| Formula | Space group | System | Theory | Remark | Result |
|---|---|---|---|---|---|
| m-HfO2 | - | Y_Hf-Al_Hf complex, charge -2, atom: O with 1 Al at 1.86 Å, 1 Hf at 2.07 Å and 1 Y at 2.24 Å, 1.9 Å from the defect | r2SCAN meta-GGA | - | ground-state partial charge on oxygen from Bader analysis -1.45 e; Bader charge difference Δq of O (defective minus pristine crystal) -0.16 e |
| freestanding ZrO2 membrane with (-111) faces and 6 cation layers, derived from the monoclinic P21/c polymorph | - | 2×1 cell, bare, doped with 2 Al for Zr and 1 O vacancy per 89 Å² cell, dopants in the second cation layer | one-shot HSE06 on r²SCAN+rVV10 orbitals and geometries | not checked against measurements; the k-mesh can miss a band edge | ionization energy of the surface near the dopants 7.39 eV; ionization energy (IE) on the side opposite the dopants 7.60 eV; EEA at the dopant-side face 2.30 eV; electron affinity (E_vac − EC), far face 2.50 eV; calculated bandgap energy (counting any surface states) 5.10 eV |
| β-Ga2O3 | C2/m | Fe on Ga's site next to Zn on Ga's site, charge +2, spin 3, on the Ga site with 4 O at a mean 1.84 Å and the Ga site with 6 O at a mean 2.00 Å, about C1 symmetry, nucleus: O with 2 Ga at 1.90 to 2.03 Å and 1 Zn at 1.98 Å, 3.63 Å from the atom with the most spin | PBEsol on HSE06 geometries | the ground state is unsure; not a gapped ground state in this method | isotropic hyperfine parameter a for ¹⁷O -7.30 MHz; ¹⁷O anisotropic HFCC A_aniso (A∥ = A_iso + 2A_aniso) -13.2 MHz; CQ(¹⁷O) -4.73 MHz; net spin within the atom's Voronoi cell 0.516 electrons |
| amorphous Ta2O5 bearing 4.7 OH groups per square nanometer | - | C atom (in C7H12NOZr; bonded to 3 H and N; one of 2 alike) of the adsorbed product of the step O-Zr(C5H5)(NMe2)2* + H2O → O-Zr(C5H5)(NMe2)(OH)* + HNMe2 (earlier: ZrCp(NMe2)3 binds at O-H and loses NMe2 as HNMe2), coverage 0.79 per nm² | r²SCAN ΔSCF on r²SCAN+rVV10 geometries | its lab check passed, but had no case like this; one small patch, and a learned potential made the glass; the surface is metastable, as it has a lower form; the product may have lower forms | BE(C 1s) relative to E_vac of the surface prior to adsorption (single-line experimental calibration) 290.47 eV |
| Ga dangling bond back-bonded to three N atoms near the interface of SiO2 on the polar faces of GaN | - | 0.7 Å into the GaN from interface 1, the Ga face, (0001), of GaN against SiO2, total charge 0, reaction: among the atoms of Ga-H + HCl, a step that breaks Ga-H and O-H and forms Ga-Cl and H-H | HISS | one path at one site in one model; a more direct path may be much lower; not checked against measurements | E(TS) w.r.t. isolated passivated site (q = 0) + gas-phase HCl 0.14 eV |
| HfO4Zr | Pc | Y_Zr-Ga_Hf complex, polar orthorhombic phase, Hf and Zr in alternate (001) planes, charge -1, spin 1/2, about C1 symmetry, nucleus: Zr with 7 O at 2.00 to 2.30 Å, 3.15 Å from the atom with the most spin | DD-PBE0 on HSE06 geometries | this charge is never the stable one | ⁹¹Zr quadrupole coupling constant CQ 43.6 MHz; net spin within the atom's Voronoi cell -0.004 electrons |
| CTa2 | P-3m1 | Ga diffusing by the vacancy mechanism, on Ta's site, paired with a vacancy of Ta | PBEsol on r²SCAN geometries | not checked against measurements | binding energy of the solute–vacancy pair (positive values mean binding) 0.76 eV |
| amorphous gallium zinc oxide with an atomic Ga:Zn ratio of 1:1 | - | O atom (bonded to 2 Ga and 1 Zn; 2.01 Å from the defect) at interstitial H (charge +1; as a hydroxyl; nearest metals Zn at 2.4 Å, Zn at 2.5 Å, Zn at 2.5 Å, Ga at 3.0 Å and Zn at 3.0 Å) | r2SCAN meta-GGA | not checked against measurements; a learned potential made the glass; without the cell's charged background, about 0.2 eV higher per unit of positive charge; with the core hole its sign may differ | O 1s XPS binding energy shift (initial-state approximation) referenced to the mean of all O sites in the defect-free film -0.44 eV; O 1s binding energy shift without final-state effects, relative to the same atom in the absence of the defect 0.36 eV |
| clean Si0.25Ge0.75(001)(2×1) | - | band of the bend of SiH bonded to two Ge and Si (2 modes per cell) at the reacting site after the step AsH3(g) → AsH2* + H* (at the two atoms of one dimer (bare Si and bare Si)), 2.5 nm² cell | r²SCAN+rVV10 | the product may have lower forms | harmonic wave number of the lowest-energy mode in the band 608 cm-1; ν̃_harm of the band's highest-wavenumber component 616 cm-1 |
| amorphous In-Ga-Zn oxide (In:Ga:Zn = 1:1:2) | - | O atom (bonded to 1 Ga and 2 Zn at 1.82 to 1.95 Å), defect-free, quenched sample 8 | LAK on r²SCAN geometries | such values missed their lab check; a learned potential made the glass; the sign means little, as η is near 1 | ¹⁷O C_Q 4.52 MHz |
| Y2Si2O7 with an amorphous structure | - | reaction Si-O + NH3 → Si-NH2 + H-O of one molecule with one Si-O bond, mean over 3 typical bonds | PBE0-D3(BJ) on r²SCAN+rVV10 geometries | barely checked against measurements; a learned potential made the glass; probably about 0.2 eV too low, to judge by coupled cluster on molecules; the search is unsure in glasses with a metal; at some sites a higher saddle may lie on the way; at some sites it includes a lasting rearrangement of the glass; at some sites the H passes by way of another atom | transition-state energy relative to the gas-phase molecule and pristine glass 2.41 eV |
| otherwise clean (110)-oriented AlAs surface | - | reaction C2H5* + H* → C2H6(g) (recombinative desorption) at two bonded surface atoms (Al-C2H5 and As-H), 1.36 nm² cell | transition-state theory on r²SCAN+rVV10 | this method missed its lab check on barriers; a higher saddle may lie on the way | log10 k (k in s⁻¹) at 400 °C 3.8; log10 k (k in s⁻¹) at 550 °C 5.5; log10 k (k in s⁻¹) at 700 °C 6.6 |